First-principles data

formula, system, method, remark, initial-state In 1s core-level shift (CLS) from the mean In binding energy in the defect-free film [eV], change in the atom's initial-state In 1s binding energy on introducing the defect [eV]
amorphous InGaZnO4 (cooled at 270 K/ps), "In atom (bonded to 6 O; 3.81 Å from the defect) at an O vacancy holding two H (charge +2; as one H on metal and a hydroxyl; the missing O was bonded to 2 Ga and 1 Zn; nearest metals Ga at 1.8 Å, Zn at 1.9 Å, Ga at 2.4 Å, In at 2.8 Å and Zn at 3.6 Å)", DFT (r2SCAN), "not checked against measurements; a learned potential made the glass; includes a lasting rearrangement of the glass; without the cell's charged background, about 0.2 eV higher per unit of positive charge; with the core hole its sign may differ", 0.02, 0.06